Ge₇Si₂C₃ in Cm, neutral vacancy on the Si sublattice (V(Si)) (site 2 of 2), vs. pure elements, 36 atoms/cell by r²SCAN => defect formation enthalpy ΔHf 1.5 eV
ScCo₄Al₈ in I4/mmm, neutral Sc-on-Co antisite defect (Sc(Co)), vs. pure elements, 26 atoms/cell by TM (remark: doubtful: it includes the strain energy of another functional's geometry) => defect formation enthalpy ΔHf 2.1 eV
TiCu3S4 in I-42m, neutral S vacancy, 32-atom cell, from the pure elements by PET-MAD-S 1.6 (machine-learned potential) => defect formation enthalpy ΔHf 2.6 eV
Ba2ZrS2Te2 in I4/mmm, neutral Te interstitial, 35-atom cell, from the pure elements by HSE06 => defect formation enthalpy ΔHf 1.4 eV
Hf₃TiC₂N₂ in C2/m, neutral vacancy on the Hf sublattice (V(Hf)) (site 4 of 4), vs. pure elements, 48 atoms/cell by HSE06 (remark: doubtful: it includes the strain energy of another functional's geometry) => defect formation enthalpy ΔHf 2.0 eV
WTlOBr₄ in C2/m, neutral vacancy on the Br sublattice (V(Br)) (site 2 of 2), vs. pure elements, 28 atoms/cell by BEEF-vdW (remark: doubtful: it includes the strain energy of another functional's geometry) => defect formation enthalpy ΔHf 2.0 eV
Ba₂Al₇Ge in P-4m2, neutral vacancy on the Al sublattice (V(Al)) (site 4 of 5), vs. pure elements, 40 atoms/cell by r2SCAN+SOC => defect formation enthalpy ΔHf 1.2 eV
Ti6Ga2O in Fm-3m, neutral O vacancy, 36-atom cell, from the pure elements by MACE-MPA-0 (machine-learned potential) => defect formation enthalpy ΔHf 5.8 eV